Computed values

Task: estimate the DFT-PBEsol result for the (11-20) surface of Ti (P6/mmm) (9.0 Å film).
Answer: ⟨d_NN⟩ 2.628 Å, film thickness t from the outermost nuclear positions 6.654 Å and minimum nearest-neighbour distance 2.545 Å

Q: What does DFT-PBEsol give for the (110) chalcopyrite AgInS2 surface (I-42d, #122) (8.2 Å thick film)?
A: The ⟨d_NN⟩ is 2.431 Å, the film thickness t from the outermost nuclear positions is 7.043 Å and the minimum nearest-neighbour distance is 2.368 Å.

Task: estimate the DFT-PBEsol result for the (001) bcc Mo surface (6.3 Å thick film).
Answer: ⟨d_NN⟩ 2.587 Å, film thickness t from the outermost nuclear positions 4.373 Å and minimum nearest-neighbour distance 2.587 Å

Task: estimate the DFT-PBEsol result for a (100) slab of TaAsP (~12 Å thick, indexed on the ordered crystal's axes, outermost As replaced by Si).
Answer: ⟨d_NN⟩ 2.517 Å, vertical distance between the top and bottom atoms 10.31 Å and minimum distance d_min from a substitution site to any atom in the rest of the slab 2.530 Å